scalar-relativistic MP2 run on isolated Sr⁰–Xe⁰ atom pair, lowest state found, classical two-body scattering using the repulsive portion of V(R), COM collision energy (remark: not checked against measurements) finished: diffusion cross-section Q⁽¹⁾ at E = 100 eV = 6.25 Å², diffusion cross-section Q⁽¹⁾ at E = 300 eV = 3.66 Å², diffusion cross-section Q⁽¹⁾ at E = 1000 eV = 1.91 Å², diffusion cross-section Q⁽¹⁾ at E = 3000 eV = 1.01 Å²
rev-vdW-DF2 run on the reaction BH2* → BH* + H* on Mo(110) (remark: not checked against measurements) finished: reaction energy with each species adsorbed separately = 0.10 eV
r2SCAN+rVV10 run on ZB AlN containing 8.33% gallium (cation basis), zero stress, one Al₄₄Ga₄N₄₈ special quasirandom structure (SQS) finished: effective coordination number (ECN) of Al = 4.0, average bond distance of Al to its bonded neighbors = 1.890 angstrom, effective coordination number (ECN) of Ga = 4.0, average bond distance of Ga to its bonded neighbors = 1.944 angstrom, effective coordination number (ECN) of N = 4.0, average bond distance of N to its bonded neighbors = 1.894 angstrom
B2GP-PLYP-D3(BJ)//ωB97X-D3(BJ) run on gas-phase dissociation BH2Ph → BH2 + Ph (remark: not checked against measurements) finished: bond strength (BDE, 0 K) = 5.12 eV